{"formula": "BiC2H2TeCl", "sg": "P3, No. 143", "xc": "HSE06", "remark": "without spin-orbit coupling", "theoretical band gap [eV]": 0.5}
{"formula": "Se8S", "sg": "C2, No. 5", "case": "(1 1 -1)-oriented surface", "xc": "r2SCAN+rVV10", "surface energy [J/m²]": 0.2}
{"formula": "LiHfZrRh2CuSn2", "sg": "R3m", "xc": "HSE06", "theoretical band gap [eV]": 0.7}
{"formula": "AgSi2P3", "sg": "Imm2, No. 44", "case": "(1 0 0)-oriented surface", "xc": "r2SCAN+rVV10", "surface energy [J/m²]": 0.9}
{"formula": "MgS2", "sg": "Pa-3, No. 205", "xc": "HSE06", "theoretical band gap [eV]": 3.5}
{"formula": "Rb7Na3Er4(IO3)F21", "sg": "R3, No. 146", "xc": "r2SCAN+rVV10", "density [g/cm³]": 4.76}
{"formula": "Sm3Au3Bi4", "sg": "I-43d, No. 220", "xc": "r²SCAN", "bulk modulus [GPa]": 76}
{"formula": "Na2WOF6", "sg": "Cm, No. 8", "xc": "r2SCAN+U+rVV10", "bulk modulus [GPa]": 30}